We ran r2SCAN on Mo2Sm2C3 in C2/m and found that its shear modulus G is 71.0 GPa, its Young's modulus E is 185 GPa, its Poisson's ratio ν is 0.31, its ρ_calc is 8.04 g/cm3, its B is 158 GPa and its universal anisotropy index A^U is 0.39.